HSE06 with spin-orbit coupling gives CsAg2BiS3 in P21/c a theoretical E_gap of 1.25 eV.
r2SCAN+U predicts that barium lead tungsten oxide (Ba7PbW16O48) in C2/m (remark: the magnetic order is undecided) has a maximum local moment m_max of 0.46 Bohr magnetons, a saturation magnetic polarisation J_s of 0.17 T and a min(E_non-FM) − E_FM of 0.0 meV per magnetic atom.
r2SCAN gives the (103) surface plane of Ni2Be intermetallic in I4/mmm an E_surf of 2.39 J m⁻².
r2SCAN+rVV10 predicts that the (101) surface of Y2Zr3Ge4 in Pnma has a work function Φ of 3.74 eV.
a search for hops corrected in HSE06 (with a learned potential, which alone relaxed some or all structures) predicts that PdB2O4 in I-42d (remark: here with no correction for the supercell's size) has an O vacancy migration barrier along the lowest-energy path (HSE06) of 1.69 eV.
r2SCAN+rVV10 gives rubidium magnesium iodide (Rb2MgI4) in I4/mmm a net magnetic moment μ of 0.00 μ_B/atom.
the study of adsorption in HSE06+D4 (starting from r2SCAN's structures) gives the (100) surface of Pb2Te3O8 in Cmcm an adsorption energy E_ads of OH calculated using HSE06 with the D4 dispersion correction of 2.28 eV.
a hydrogen-like model (on r2SCAN+rVV10's band mass) gives a hydrogen interstitial in wurtzite InAs in P63mc (remark: a hydrogen-like estimate) a deepest defect transition level, from the nearer of the VBM and CBM of 0.00 eV and a donor ionization energy ΔE_D from the conduction band edge of 0.00 eV.
r2SCAN predicts that Rh7In3 in P21/m has a density of 11.42 g/cm³, an E_hull (compound itself excluded from the hull) of 90 meV atom⁻¹, a cohesive energy E_c of 4.75 eV atom⁻¹ and an electronic DOS g(E_F) of 0.77 per eV per atom.
r2SCAN gives a neutral oxygen monovacancy in strontium iron iridium oxide (Sr2FeIrO6) in P-1 a change in total supercell magnetisation on introducing a vacancy of -2 Bohr magnetons.
r2SCAN gives Gd2GeB2O8 in P21/c a heat of formation of -2.87 eV atom⁻¹.
r2SCAN predicts that Rh3Ge2Si in P1 has a net magnetic moment μ of 0.00 μ_B/atom.